## Ta₆Y₃ON₁₁ [Amm2], near configuration
DFT-PBEsol results
N(E) within ~0.4 eV of EF: 0.195 states/eV per atom
pair association energy (negative favors association): 0.045 eV

## Mo₈VTaSi₆ [C2], Vac(Si)⁰ defect (next to 8 Mo and 2 Si), cell size N_atoms = 32
DFT-PBEsol results
N(E) within ~0.4 eV of EF: 0.661 states/eV per atom

## Cu₂GeSTe₂ [Cm], V(Ge)⁰ defect, cell size N_atoms = 30
BEEF-vdW results
N(E) within ~0.4 eV of EF: 0.476 states/eV per atom

## NbTi₅C₃ [C2/m], Mg(Ti) defect (site 2 of 4), on 1 of 20 sublattice sites
DFT-HSE06 results
N(E) within ~0.4 eV of EF: 0.418 states/eV per atom

## Mn5Si3-type Zr5Si3 [P63/mcm]
DFT-HSE06 results
N(E) within ~0.4 eV of EF: 0.349 states/eV per atom

## CuNiV₂ [P4/mmm]
DFT-PBEsol results
N(E) within ~0.4 eV of EF: 1.025 states/eV per atom

## CdRhPdBa [Pmn2₁]
DFT-HSE06 results
N(E) within ~0.4 eV of EF: 0.432 states/eV per atom

## Al (aluminum) [I4/mmm], Ru(Al) defect, 3.12% Ru-doped
DFT-HSE06 results
N(E) within ~0.4 eV of EF: 0.331 states/eV per atom

## NiRuCa₂Ge₂ [P4̄m2], Ge(Ca)⁰ defect, cell size N_atoms = 24
r2SCAN+rVV10 results
N(E) within ~0.4 eV of EF: 0.541 states/eV per atom

## 4Hc-tantalum diselenide [P6₃mc], Ag(Ta) defect (site 1 of 2), on 1 of 12 sublattice sites
HSE12 results
N(E) within ~0.4 eV of EF: 0.495 states/eV per atom

## Al₃RhRu₂ [P4/mmm], Mn(Rh) defect, on 1 of 4 sublattice sites
rMS-RPBEl results
N(E) within ~0.4 eV of EF: 0.527 states/eV per atom
spin polarization around the Fermi energy: -6.57 %
total magnetic moment per cell: 3.648 μB
max. atomic spin moment ms: 3.288 μB

## MoAs₂ (molybdenum diarsenide) [C2/m], Ca(Mo) defect, 8.33% Ca-doped
MS0 results
N(E) within ~0.4 eV of EF: 0.364 states/eV per atom

## MoTa₄Se₁₀ [Cm], V(Ta)⁰ defect (site 1 of 4), cell size N_atoms = 45
rVV10 results
remark: doubtful: it relaxed to a cell whose proportions differ from the given one's by over 8%
N(E) within ~0.4 eV of EF: 0.563 states/eV per atom

## L12 Cu₃Pd, Li(Cu) defect, 16.7% Li-doped
DFT (LDA) results
N(E) within ~0.4 eV of EF: 0.299 states/eV per atom

## Zn₅YMg₇ [C2], Cd(Zn) defect (12-fold site), on 1 of 10 sublattice sites
DFT-r2SCAN results
N(E) within ~0.4 eV of EF: 0.303 states/eV per atom

## In6GaSn2 [C2/m], neutral Ga-on-In antisite (next to 9 In and 2 Sn), 27-atom cell
HISS results
N(E) within ~0.4 eV of EF: 0.394 states/eV per atom

## Zn₂CaSrSi₂ [P3̄m1]
DFT-r2SCAN results
N(E) within ~0.4 eV of EF: 0.222 states/eV per atom

## La₅Si₃O [P6₃/mcm]
DFT-HSE06 results
N(E) within ~0.4 eV of EF: 0.401 states/eV per atom

## AlB2-type yttrium disilicide, Pt(Si) defect, on 1 of 16 sublattice sites
DFT-PBEsol results
N(E) within ~0.4 eV of EF: 0.416 states/eV per atom

## HfTi₂CN₂ [P3̄m1], S(N) defect (site 3 of 3), on 1 of 16 sublattice sites
HISS results
N(E) within ~0.4 eV of EF: 0.262 states/eV per atom

## cubic perovskite BaMoO3 [Pm-3m], Te substituting for Mo, 12.5% Te
OFR2 results
remark: doubtful: the cell's symmetry or starting geometry may have kept it from a lower structure
N(E) within ~0.4 eV of EF: 0.372 states/eV per atom

## RuB₂ (ruthenium diboride) [Pmmn], C(B) defect, on 1 of 16 sublattice sites
DFT-r2SCAN results
N(E) within ~0.4 eV of EF: 0.253 states/eV per atom

## La3AlO [Cmcm], Y substituting for La (15-fold site), 1 in 18
DFT-r2SCAN results
N(E) within ~0.4 eV of EF: 0.772 states/eV per atom

## Zn₈NbZr₂Hf [Cm], V(Zn)⁰ defect (site 3 of 4), cell size N_atoms = 36
DFT-PBEsol results
N(E) within ~0.4 eV of EF: 0.934 states/eV per atom